DFT results

Q: What does PET-MAD-S 1.6 (machine-learned potential) give for Li<sub>2</sub>CdSiS<sub>3</sub>Te (#8)?
A: The lowest zone-centre optic mode frequency (negative when imaginary) is 60.79 cm-1.

Q: What does MACE-MPA-0 (machine-learned potential) give for Ca<sub>3</sub>Sc<sub>2</sub>ZrO<sub>9</sub> (#164)?
A: The lowest zone-centre optic mode frequency (negative when imaginary) is -193.9 cm-1.

Q: What does MACE-MPA-0 (machine-learned potential) give for MgScTa (I4mm)?
A: The lowest zone-centre optic mode frequency (negative when imaginary) is 116.5 cm-1.

Q: What does EAM (force field) give for ZrCo5 (P6/mmm)?
A: The lowest zone-centre optic mode frequency (negative when imaginary) is -119.5 cm-1.